Simulation summary

Q: What does r2SCAN+rVV10 give for a surface O atom (bonded to 3 Hf, and to Hf of the adsorbate; 1.3 Å below the adsorbate-free surface's top heavy atom) beside the adsorbed product of the step O-Hf(NEt2)3* + H2O → O-Hf(NEt2)2(OH)* + HNEt2 (earlier: Hf(NEt2)4 binds at O-H and loses NEt2 as HNEt2) on hydroxylated m-HfO2(-111) slab with 2.3 singly coordinated and 2.3 bridge-bonded OH groups per nm² of surface (0.76 nm⁻² coverage) (remark: the product may have lower forms)?
A: The shortest bond length O-Hf is 2.20 Å, the longest bond length O-Hf is 2.23 Å and the bond length O-Hf (to the adsorbate) is 2.20 Å.

Task: estimate the r2SCAN result for an In atom (neighbours O at 2.08, 2.08, 2.10 and 2.24 Å; nearest metal Zn at 3.18 Å; 1.9 Å from the defect) with the most spin in its sphere at an O vacancy (charge +1; the missing O was bonded to 3 In; nearest metals In at 1.9 Å, In at 2.1 Å, In at 2.2 Å, Zn at 3.5 Å and Zn at 3.6 Å) in amorphous indium zinc oxide with an atomic In:Zn ratio of 2:1 (remark: a learned potential made the glass; the structure isn't a minimum in HSE06; it may ionize in a larger cell; this form is never the stable one in HSE06).
Answer: net s spin on the atom (in its PAW sphere) 0.064 electrons, net p spin on the atom (in its PAW sphere) 0.049 electrons and net d spin on the atom (in its PAW sphere) 0.007 electrons

Q: What does r2SCAN with a full core hole give for an O atom (of a hydroxyl; neighbours Ga at 1.88 Å (which has 4 O), Zn at 2.03 Å (4 O), Zn at 2.14 Å (6 O); H at 1.020 Å; 1.02 Å from the defect) at interstitial H (charge +1; as a hydroxyl; nearest metals Ga at 2.3 Å, Ga at 2.3 Å, Zn at 2.7 Å, In at 2.8 Å and Zn at 3.0 Å) in amorphous In-Ga-Zn oxide (In:Ga:Zn = 2:1:2) (1 eV broadening, energy scale calibrated to ZnO's measured peak) (remark: such values missed their lab check; a learned potential made the glass)?
A: The onset of the O K-edge absorption (where the cross-section reaches 0.25 Mb) is 534.46 eV, the centroid of the O K-edge absorption (over 528 to 548 eV) is 539.88 eV, the peak energy of the O K-edge absorption (1st of 3 peaks) is 536.4 eV, the peak energy of the O K-edge absorption (2nd of 3 peaks) is 539.8 eV and the peak energy of the O K-edge absorption (3rd of 3 peaks) is 546.9 eV.

Task: estimate the r2SCAN result for cleavage fracture on a (111) plane decorated with Cu_Al substitutional defects in Al (Fm-3m) (Cu coverage 3.63 atoms nm⁻² or 1 per 4 primitive 1×1 cells, no net cell charge, cleavage through a 2.30 Å interlayer gap).
Answer: rigid separation energy (at a rigid opening of 0.25 Å) 0.166 J/m², rigid separation energy (at a rigid opening of 0.45 Å) 0.434 J/m², rigid separation energy (at a rigid opening of 0.5 Å) 0.506 J/m², rigid separation energy (at a rigid opening of 0.65 Å) 0.721 J/m², rigid separation energy (at a rigid opening of 0.9 Å) 1.036 J/m² and rigid separation energy (at a rigid opening of 1.4 Å) 1.463 J/m²